At the HSEsol level, rhombohedral potassium lanthanum sulfide (R-3m) shows a ΔH_f of -2.11 eV atom⁻¹.

At the r²SCAN level, cubic Co6NiRhH2 (cobalt nickel rhodium hydride) (Fm-3m) shows a ΔH_f of 0.11 eV atom⁻¹.

According to r²SCAN+U, LiTiVO4 (Pmn21) has a ΔH_f of -2.82 eV atom⁻¹.

At the r²SCAN+rVV10 level, orthorhombic TlAgHgTeSe (Cmc2_1) shows a ΔH_f of -0.23 eV atom⁻¹.

At the GGA-PBEsol level, hexagonal intermetallic Zr6FeZn2 (P-62m) shows a ΔH_f of -0.20 eV atom⁻¹.

At the r²SCAN level, hexagonal Sc9Ir4Ge (scandium iridium germanide) (P6_3/mmc) shows a ΔH_f of -0.77 eV atom⁻¹.

At the r²SCAN level, orthorhombic ZrMoGe (zirconium molybdenum germanide) (Pnma) shows a ΔH_f of -0.65 eV atom⁻¹.

According to LDA, Ba2Hg3O4I2 (C2/m) has a ΔH_f of -1.42 eV atom⁻¹.

At the GGA-PBE level, orthorhombic silver telluride (P2_12_12_1) shows a ΔH_f of -0.06 eV atom⁻¹. As measured, Ag2Te (monoclinic, P21/c) has a formation enthalpy of -36 kJ/mol (298 K).

According to r²SCAN+rVV10, orthorhombic TlPbBr2Cl (Cmcm) has a ΔH_f of -1.13 eV atom⁻¹.

At the r²SCAN level, tetragonal Co2NbO6 (cobalt niobium oxide) (P4_2/mnm) shows a ΔH_f of -1.79 eV atom⁻¹.

At the r²SCAN+U+rVV10 level, FePdOCl3 (C2/m) shows a ΔH_f of -0.95 eV atom⁻¹.

According to GGA-PBE, orthorhombic intermetallic EuAuCd (Pnma) has a ΔH_f of -0.65 eV atom⁻¹.

According to r²SCANh, tetragonal KTiCuAs2 (potassium titanium copper arsenide) (I-4m2) has a ΔH_f of -0.78 eV atom⁻¹.

According to r²SCAN+rVV10, hexagonal CrNb3S6 (chromium niobium sulfide) (P6_322) has a ΔH_f of -1.34 eV atom⁻¹.

According to optB86b-vdW, monoclinic Cd(NH3)(NH2)I (Cm) has a ΔH_f of -0.35 eV atom⁻¹.

According to r²SCAN, triclinic Hg6Ge3Se11 (P1) has a ΔH_f of -0.24 eV atom⁻¹.

At the r²SCAN+U level, MnFeI2F2 (I4122) shows a ΔH_f of -1.64 eV atom⁻¹.

At the r²SCAN level, SrSiN2 (I-42d) shows a ΔH_f of -1.33 eV atom⁻¹.

According to r²SCAN, BaLaPt7 (R-3m) has a ΔH_f of -0.82 eV atom⁻¹.

At the GGA-PBE level, rhombohedral MgVO2 (magnesium vanadium oxide) (R-3m) shows a ΔH_f of -2.16 eV atom⁻¹.

According to HSEsol, tetragonal TlAuBr3 (thallium gold bromide) (I4/mmm) has a ΔH_f of -0.46 eV atom⁻¹.

At the r²SCAN+rVV10 level, tetragonal Cs2Tl3Mg2F9 (cesium thallium magnesium fluoride) (I4/mmm) shows a ΔH_f of -2.90 eV atom⁻¹.

According to r²SCAN, LiTi2V2O6 (R-3) has a ΔH_f of -2.77 eV atom⁻¹.

At the GGA-PBE level, tetragonal intermetallic Li6CoAl3 (P4/mmm) shows a ΔH_f of -0.18 eV atom⁻¹.

At the r²SCAN level, cubic WMnSb (tungsten manganese antimonide) (F-43m) shows a ΔH_f of 0.26 eV atom⁻¹.

According to r²SCAN+U, rhombohedral chromium(III) fluoride (R-3) has a ΔH_f of -2.95 eV atom⁻¹. Experimentally, CrF3 (R-3c) has a formation enthalpy of -3 eV/atom (298 K).

At the GGA-PBE level, tetragonal CeIr4B4 (cerium iridium boride) (P4_2/n) shows a ΔH_f of -0.55 eV atom⁻¹.

According to r²SCAN, orthorhombic intermetallic HfPtCu (Cmcm) has a ΔH_f of -0.82 eV atom⁻¹.

At the r²SCAN level, Y6NiTl2 (Immm) shows a ΔH_f of -0.34 eV atom⁻¹.

According to r²SCAN+rVV10, YC2O4Cl3 (C2/m) has a ΔH_f of -1.82 eV atom⁻¹.

At the r²SCAN level, RhPtZn2 (Fm-3m) shows a ΔH_f of -0.58 eV atom⁻¹.